First-principles data

Task: estimate the r2SCAN molecular dynamics result for the recoil ejection of AlF2 from the surface of OH-terminated a-Al₂O₃, reconstructed, then dosed with HF at 1.8 nm⁻² (AlF₂ recoiling as a unit along the outward normal, bound to the surface by 2 Al–O bonds, its Al initially 1.68 Å below the uppermost atom, 1.11 nm² supercell at 0 K) (remark: not checked against measurements; may be off, as the trajectory didn't conserve energy well; a learned potential made the glass).
Answer: outward kinetic energy left to the Al2F2O(OH)2 once it has escaped (estimated after a recoil of 18.77 eV) 0.03 eV